crystal & system & method & remark & quadrupole coupling C_Q of ¹¹⁵In [MHz] & field-gradient asymmetry η \\
\hline
InGaZnO$_4$ (amorphous, quench rate = 3 K/ps) & In atom (bonded to 5 O; to 4 O without the defect; 2.61 Å from the defect) at an O vacancy holding two H (charge +2; as one H on metal and a hydroxyl; the missing O was bonded to 3 In and 1 Zn; nearest metals In at 2.1 Å, In at 2.1 Å, In at 2.6 Å, Zn at 2.7 Å and Ga at 3.2 Å) & r2SCAN & such values missed their lab check, which had only other elements; a learned potential made the glass & -354 & 0.48 \\